Calculated properties

Mg3MoN4 (space group Pmn21), (010) surface, ending in Mg2N2 over MgMoN; r²SCAN; γ_surf: 1.22 J/m2
AgHg2GaS4 (001) (space group I-42m, no. 121), outermost layer a half-occupied layer of Hg, subsurface 2 S; r²SCAN; γ_surf: 0.18 J/m2
CsNiBr3 (space group P63/mmc), (11-20) surface, ending in Br over CsNiBr; r2SCAN+U+rVV10; γ_surf: 0.28 J/m2
cesium thiocyanate (100) (space group Pnma, no. 62), outermost layer S, subsurface C (out of CsC), N, Cs (out of CsC) and S; r2SCAN+rVV10; γ_surf: 0.36 J/m2
SrAgAs (10-12) (space group P6_3/mmc, no. 194), outermost layer AgAs, subsurface 2 Sr; r²SCAN; γ_surf: 0.75 J/m2
L21 Co2NbGa (100), outermost layer a half-occupied layer of Co, subsurface NbGa; r²SCAN; γ_surf: 2.89 J/m2
AgCd2GaTe4 (001) (space group I-42m, no. 121), outermost layer a half-occupied layer of Cd, subsurface 2 Te; r2SCAN+rVV10; γ_surf: 0.45 J/m2
Ba2RuO2Se2 (111) (space group C2/m, no. 12), outermost layer O, subsurface Se; r²SCAN; γ_surf: 0.49 J/m2
Fe5Ga2B2 (100) (space group Cmce, no. 64), outermost layer Ga, subsurface 2 Fe; r²SCAN; γ_surf: 1.44 J/m2
MgNb2S4 (100) (space group Pnnm, no. 58), outermost layer a half-occupied layer of MgNb2, subsurface 2 S, 2 S, MgNb2 and 2 S; r²SCAN; γ_surf: 1.39 J/m2
KIrF6 (space group R-3), (02-21) surface, ending in F over half a plane of K and F; r²SCAN; γ_surf: 0.18 J/m2
Sr3Ag4In4 (001) (space group Immm, no. 71), outermost layer a half-occupied layer of SrAg2, subsurface Sr; r²SCAN; γ_surf: 0.72 J/m2
chlorargyrite (silver chloride), (311) facet, outermost layer a half-occupied layer of Cl, subsurface Ag; r²SCAN; γ_surf: 0.28 J/m2
In3(PO4)2 (100) (space group I-43d, no. 220), outermost layer 0.5 In (out of 3 In), subsurface a half-occupied layer of O, P, 2 O, 2.5 In (out of 3 In) and 2 O; r²SCAN; γ_surf: 0.83 J/m2
rorisite (calcium fluorochloride) (space group P4/nmm, no. 129), (113) facet, outermost layer Cl, subsurface Ca; r²SCAN; γ_surf: 0.50 J/m2
NiTi3S6 (11-26) (space group R-3, no. 148), outermost layer 3 S, subsurface NiTi3; r²SCAN; γ_surf: 0.38 J/m2